LC-ωPBE-D3(BJ)/SMD//B3LYP-D4 gives Si–Ge oxidation by HO$_2$⁻(aq) in SiGe modeled as the Si(GeH$_3$)(OH)$_2$-GeH$_3$ cluster (multistep oxidation in 1 M etchant with 6 extra explicit solvent waters) (remark: this method missed its lab check) a reactant-complex free energy at 25 °C, referenced to the free reactants of -15.3 kJ mol⁻¹, a Gibbs free energy of the first transition state (Si-O bond formation) relative to the separated reactants at 25 °C of 30.9 kJ mol⁻¹, a Gibbs free energy change for forming the intermediate adduct from the separated reactants at 25 °C of 9.7 kJ mol⁻¹, a relative Gibbs energy of TS2 at 25 °C (forming Ge–O, breaking Si–Ge and O–O, transferring H, separated reactants = 0) of 47.5 kJ mol⁻¹ and a Gibbs free energy change from the separated reactants to the product complex at 25 °C of -466.5 kJ mol⁻¹.

PBE0-D3(BJ)/SMD//B3LYP-D4 gives HO$_2$⁻ (O-O intact) cleavage of the Ti-N bond of TiF$_3$-NHTi(OH)$_3$ in aqueous solution, a cluster model of the oxidised surface of Ti nitride (3 added explicit waters, c(etchant) = 1 mol/L, via initial addition of the new group to the metal) (remark: this method missed its lab check; includes the metal's uptake of water; the metal may hold too few waters; forms with a further bridge, which can be much lower, were left out) a reactant-complex free energy at 25 °C, referenced to the free reactants of -117.4 kJ mol⁻¹, a Gibbs free energy of the first transition state (Ti-O bond formation) relative to the separated reactants at 25 °C of -95.0 kJ mol⁻¹, a Gibbs free energy of the first intermediate (bond intact, new non-water ligand on the metal) relative to the separated reactants at 25 °C of -107.7 kJ mol⁻¹, a free energy of the hydrogen-transfer transition state TS2 with respect to the isolated reactants at 25 °C of -106.2 kJ mol⁻¹, a ΔG of the second intermediate vs. separated reactants (bond intact, new ligand other than H2O on the metal, 25 °C) of -120.3 kJ mol⁻¹ and a Gibbs free energy of TS3 (2 H transfers) relative to the separated reactants at 25 °C of -133.6 kJ mol⁻¹.

LC-ωPBE-D3(BJ)/SMD//B3LYP-D4 gives the aqueous cleavage of the Si-C bond of Si(OH)3-CH3 (a cluster model of a low-k organosilicate) by acid hydrolysis with H3O⁺ (4 further explicit waters, etchant at 1 mol/L, dissociative path) (remark: this method missed its lab check; probably too high, as the hydronium must stay beside the bond) a reactant-complex free energy at 25 °C, referenced to the free reactants of 23.7 kJ mol⁻¹, a Gibbs energy of the first intermediate relative to the separated reactants (with the bond broken and nothing in its place, 25 °C) of 130.6 kJ/mol, a G$_{rel}$ of Int2 (bond cleaved without replacement, T = 25 °C, isolated reactants as zero) of 137.7 kJ mol⁻¹ and a Gibbs free energy change from the separated reactants to the product complex at 25 °C of -60.4 kJ mol⁻¹.

r²SCAN-D4/SMD//B3LYP-D4 predicts that HCl-mediated Zn–Te bond scission in the ZnTe model cluster Zn(OH)(H$_2$O)$_2$-TeH in water (microsolvated by 3 additional H2O, c(preassociated etchant) = 1 mol/L, entering ligand first adds to the metal center) (remark: this method missed its lab check; includes the metal's uptake of water; the metal may hold too few waters) has a reactant-complex free energy at 25 °C, referenced to the free reactants of -58.3 kJ mol⁻¹, a Gibbs free energy of the first transition state (Zn-Cl bond formation) relative to the separated reactants at 25 °C of -40.4 kJ mol⁻¹, a free energy at 25 °C of the intermediate with the bond unbroken and a new non-aqua ligand on the metal centre, relative to the isolated reactants of -74.6 kJ mol⁻¹ and a Gibbs free energy change from the separated reactants to the product complex at 25 °C of -37.3 kJ mol⁻¹.

ωB97M-V/C-PCM//B3LYP-D4 gives HCl-mediated Ga–As bond scission in the GaAs model cluster Ga(OH)$_2$(H$_2$O)-AsH$_2$ in water (microsolvated by 3 additional H2O, c(preassociated etchant) = 1 mol/L, entering ligand first adds to the metal center) (remark: this method missed its lab check; includes the metal's uptake of water; the metal may hold too few waters) a reactant-complex free energy at 25 °C, referenced to the free reactants of -33.0 kJ mol⁻¹, a Gibbs free energy of the first transition state (Ga-Cl bond formation) relative to the separated reactants at 25 °C of -28.3 kJ mol⁻¹, a Gibbs free energy of the first intermediate (bond intact, new non-water ligand on the metal) relative to the separated reactants at 25 °C of -68.3 kJ mol⁻¹, a free energy of the hydrogen-transfer transition state TS2 with respect to the isolated reactants at 25 °C of 25.1 kJ mol⁻¹, a ΔG of the second intermediate vs. separated reactants (bond intact, new ligand other than H2O on the metal, 25 °C) of -20.9 kJ mol⁻¹ and a Gibbs free energy change from the separated reactants to the product complex at 25 °C of -44.7 kJ mol⁻¹.

r²SCAN-D4/SMD//B3LYP-D4 gives the aqueous cleavage of the Si-Si bond of SiH2(SiH3)-SiH3 (a cluster model of silicon) by HF (1 further explicit water, etchant at 1 mol/L, associative path) (remark: this method missed its lab check) a reactant-complex free energy at 25 °C, referenced to the free reactants of 23.3 kJ mol⁻¹, a ΔG‡(TS1) vs. separated reactants (Si–F formation + H transfer, 25 °C) of 149.6 kJ mol⁻¹, a TS2 free energy referenced to the infinitely separated reactants (Si–Si bond rupture and H transfer, 25 °C) of 147.8 kJ mol⁻¹ and a Gibbs free energy change from the separated reactants to the product complex at 25 °C of -42.5 kJ mol⁻¹.

ωB97M-V/C-PCM//B3LYP-D4 predicts that the aqueous cleavage of the Si-C bond of Si(OH)3-CH2SiH3 (a cluster model of SiC or SiCO) by HF with H3O⁺ (3 additional explicit waters, 1 M preassociated etchant, dissociative mechanism) (remark: this method missed its lab check) has a reactant-complex free energy at 25 °C, referenced to the free reactants of 12.6 kJ mol⁻¹.

LC-ωPBE-D3(BJ)/SMD//B3LYP-D4 predicts that Si–O bond cleavage in SiH$_2$(GeH$_3$)-OH (a cluster model of SiGe) by HF$_2$⁻ in aqueous solution (associative pathway, 3 additional explicit waters, etchant concentration 1 mol/L) (remark: this method missed its lab check) has a reactant-complex free energy at 25 °C, referenced to the free reactants of 22.9 kJ mol⁻¹, a free energy of intermediate 1 (adduct) at 25 °C with respect to the separated reactants of 35.0 kJ mol⁻¹, a ΔG‡ of TS2 (2 H transfers) measured from the separated reactants at 25 °C of 41.3 kJ mol⁻¹, a relative free energy at 25 °C of the adduct formed as the second intermediate, with the sum of the isolated reactants set to zero of 19.8 kJ mol⁻¹ and a Gibbs free energy change from the separated reactants to the product complex at 25 °C of 0.3 kJ mol⁻¹.

LC-ωPBE-D3(BJ)/SMD//B3LYP-D4 gives the aqueous oxidation of the Si-P bond of SiH2(OH)-PH2 (a cluster model of phosphorus-doped silicon) by H2O2 with F⁻ (multi-step oxidation pathway, 3 extra explicit waters, 1 mol L⁻¹ pre-associated etchant) (remark: this method missed its lab check) a reactant-complex free energy at 25 °C, referenced to the free reactants of 9.6 kJ mol⁻¹, a ΔG‡(TS1) vs. separated reactants (Si–O formation + H transfer, 25 °C) of 57.7 kJ mol⁻¹, a Gibbs free energy change for forming the intermediate adduct from the separated reactants at 25 °C of 54.9 kJ mol⁻¹, a ΔG(TS2) vs. separated reactants, P–O bond forming, Si–P and O–O bonds breaking, 2 H transfers, T = 25 °C of 100.0 kJ mol⁻¹ and a Gibbs free energy change from the separated reactants to the product complex at 25 °C of -408.4 kJ mol⁻¹.

r²SCAN-D4/SMD//B3LYP-D4 predicts that the aqueous cleavage of the Si-O bond of SiF3-OSn(OH)3 (a cluster model of a silicate of Sn) by H3PO4 (3 further explicit waters, etchant at 1 mol/L, associative path) (remark: this method missed its lab check; includes the metal's uptake of water; the metal may hold too few waters; forms with a further bridge, which can be much lower, were left out) has a reactant-complex free energy at 25 °C, referenced to the free reactants of -61.7 kJ mol⁻¹, a Gibbs free energy of the first transition state (Si-O bond formation) relative to the separated reactants at 25 °C of -26.9 kJ mol⁻¹, a free energy of intermediate 1 (adduct) at 25 °C with respect to the separated reactants of -56.0 kJ mol⁻¹, a ΔG‡ of TS2 (2 H transfers) measured from the separated reactants at 25 °C of -33.1 kJ mol⁻¹, a relative free energy at 25 °C of the adduct formed as the second intermediate, with the sum of the isolated reactants set to zero of -38.8 kJ mol⁻¹ and a relative Gibbs energy of the third transition state (Si-O bond formation, 25 °C, separated reactants = 0) of -28.2 kJ mol⁻¹.

LC-ωPBE-D3(BJ)/SMD//B3LYP-D4 predicts that the reaction of SiF$_3$-OH with H$_3$PO$_4$ in water that breaks the Si-O bond (associative pathway, 3 additional explicit waters, etchant concentration 1 mol/L) (remark: this method missed its lab check) has a reactant-complex free energy at 25 °C, referenced to the free reactants of 14.5 kJ mol⁻¹, a free energy of intermediate 1 (adduct) at 25 °C with respect to the separated reactants of 11.7 kJ mol⁻¹, a free energy of the hydrogen-transfer transition state TS2 with respect to the isolated reactants at 25 °C of 22.8 kJ mol⁻¹, a relative free energy at 25 °C of the adduct formed as the second intermediate, with the sum of the isolated reactants set to zero of 19.9 kJ mol⁻¹ and a Gibbs free energy change from the separated reactants to the product complex at 25 °C of 45.9 kJ mol⁻¹.

ωB97M-V/C-PCM//B3LYP-D4 predicts that the aqueous cleavage of the Sc-N bond of ScCl2(H2O)-NHSc(OH)2(H2O) (a cluster model of ScN) by HF2⁻ (3 further explicit waters, etchant at 1 mol/L, a path on which the metal first binds the new group) (remark: this method missed its lab check; includes the metal's uptake of water; the metal may hold too few waters; forms with a further bridge, which can be much lower, were left out) has a reactant-complex free energy at 25 °C, referenced to the free reactants of -136.3 kJ mol⁻¹, a Gibbs free energy of the first transition state (Sc-F bond formation) relative to the separated reactants at 25 °C of -101.6 kJ mol⁻¹, a Gibbs free energy of the first intermediate (bond intact, new non-water ligand on the metal) relative to the separated reactants at 25 °C of -188.9 kJ mol⁻¹, a Gibbs free energy of TS2 (Sc–F bond formation) relative to the separated reactants at 25 °C of -134.9 kJ mol⁻¹, a ΔG of the second intermediate vs. separated reactants (bond intact, new ligand other than H2O on the metal, 25 °C) of -209.3 kJ mol⁻¹ and a Gibbs free energy change from the separated reactants to the product complex at 25 °C of -280.1 kJ mol⁻¹.